Computed values

oxidation of the Si–Ge bond in the SiGe cluster model SiH₂F-GeH₃ by HO₂⁻ in water, 3 more waters included explicitly, 1 mol dm⁻³ etchant, oxidation proceeds stepwise; PBE0-D3(BJ)/SMD//B3LYP-D4 (remark: this method missed its lab check; the change with temperature is unreliable; ωB97M-V's barriers for Ge and SiGe are far above those from measured etch rates); log10 of the pseudo-first-order Eyring rate constant per bond in s⁻¹ at 80 °C and 1 mol/L etchant 9.2